With r2SCAN, we obtain for SrAlO(BO$_3$) [P$\bar{6}$] a mean atomic volume of 11.3 Å³/atom.
Calculations on sodium silver sulfide (NaAgS) [Pnma] with HSEsol yield a mean atomic volume of 18.6 Å³/atom.